Simulation summary

Within r2SCAN meta-GGA, CsK2Yb(PO4)2 (P-3m1) is found to have a mean Cs Bader volume of 32.4 Å^3, a mean K Bader volume of 18.8 Å^3, a mean Yb Bader volume of 12.1 Å^3, a mean P Bader volume of 2.8 Å^3 and a mean O Bader volume of 16.3 Å^3.